Calculated properties

According to r2SCAN meta-GGA, TaN (P-6m2) (WC-type structure, in tension along [10-10], other stresses relaxed) has a d_min(Ta–N) at peak stress (neighbor pairs of the unstrained lattice) of 2.21 angstrom and a largest separation of initially neighbouring tantalum and nitrogen atoms at the highest stress reached of 2.58 angstrom.